NiCoFe(100) (space group Imm2, No. 44), 6.2 Å thick layer
functional: PET-OMat-S (machine-learned potential)
surface energy: 2.38 J m⁻²

Sb2SSeTe, neutral missing Se atom in a sheet, calculated in a cell of 35 atoms
functional: HSE06
remark: doubtful
E_vac − E_CBM: 4.88 eV

ordered CdSe0.5Te0.5 (space group R3m, No. 160)
functional: LDA
remark: doubtful: the gap is so narrow that the bands may be crossed or inverted
calculated band gap: 0.08 eV

ordered Hf0.25Zr0.75O2 (space group Pmm2, No. 25), neutral missing O atom (site 5 of 6), pure-element reservoirs, 24-atom supercell
functional: PBEsol
energy of formation: 5.98 eV

tantalum diselenide (space group P63/mmc, No. 194), atomically thin sheet, 2 ML
functional: LDA
electronic density of states at the Fermi level N(EF): 0.900 states/eV per atom

Pt3NaB (space group P6/mmm, No. 191), neutral missing B atom, calculated in a cell of 30 atoms
functional: LDA
near-Fermi-level density of states (DOS, window half-width ≈ 0.4 eV): 0.361 states/eV per atom

NbHf2N3(001) (space group Immm, No. 71), 14.2 Å thick layer
functional: PET-OMat-S (machine-learned potential)
surface energy: 2.27 J m⁻²

TaW2N3 (space group P31c), neutral W vacancy (site 1 of 2), 36-atom cell
functional: PBEsol
near-Fermi-level density of states (DOS, window half-width ≈ 0.4 eV): 0.337 states/eV per atom

titanium dioxide(B), neutral missing Ti atom (5-fold site), 36-atom cell, O-rich growth conditions
functional: PBE
energy of formation: 4.14 eV

3R-molybdenum diselenide, atomically thin sheet, 1L
functional: LDA+SOC
E_vac − E_CBM: 4.03 eV

alpha-PbO2-type tin dioxide(001), 10.5 Å thick layer
functional: CHGNet 0.3.0 (machine-learned potential)
surface energy: 1.04 J m⁻²

InBiSnTe4 (space group R3m, No. 160), atomically thin sheet, 1L
functional: r²SCAN
remark: doubtful
ionization potential: 4.93 eV